DFT results

- film of TiO2(100) [P42/mnm] on rock-salt NaH(100): r2SCAN+rVV10 interfacial work of separation 0.255 J m⁻², shortest interfacial contact distance 2.44 Å, interfacial dipole energy 0.727 eV
- Fm-3m KI(100) on Fm-3m KCl(100): r2SCAN+rVV10 interfacial work of separation 0.164 J m⁻², shortest interfacial contact distance 3.23 Å, interfacial dipole energy 0.169 eV